crystal & case & functional & remark & result \\
\hline
a-Al₃O₃N & reaction Al-N + NH3 → Al-NH2 + H-N of one molecule with one Al-N bond, at one 1.88 Å bond picked for a low transition state and for a low product, with the attacked Al bonded to 4 O and 1 N, and the leaving N to 4 Al at angles of 89°, 109° and 110° to the bond, in the product & r2SCAN+rVV10 & a learned potential made the glass; other bonds change too; the attacked bond doesn't fully break & net atomic charge on the attacked Al (Bader) 2.50 e; QTAIM charge of the leaving N atom -1.98 e; AIM charge on the nitrogen atom from the reactant molecule -1.63 e; net atomic charge of the transferred H from Bader analysis 0.38 e \\
a-Zr₂Al₂O₇ & reaction Al-O + HCl → Al-Cl + H-O of one molecule with one Al-O bond, at one 1.78 Å bond picked for a low transition state, with the attacked Al bonded to 4 O, and the leaving O to 1 Al and 2 Zr at angles of 93° and 104° to the bond, before the molecule comes & r2SCAN+rVV10 & a learned potential made the glass & net atomic charge on the attacked Al (Bader) 2.48 e; QTAIM charge of the leaving O atom -1.46 e \\
a-AlN & reaction Al-N + CH3OH → Al-OCH3 + H-N of one molecule with one Al-N bond, post-reaction configuration for one typical 1.87 Å bond, original first shell of the attacked Al: 4 N, of the leaving N: 3 Al at 110° and 114° to the bond & r2SCAN+rVV10 & a learned potential made the glass; other bonds change too; the molecule splits at another bond first; the attacked bond doesn't fully break & net atomic charge on the attacked Al (Bader) 2.44 e; QTAIM charge of the leaving N atom -2.04 e; AIM charge on the oxygen atom from the reactant molecule -1.43 e; net atomic charge of the transferred H from Bader analysis 0.42 e \\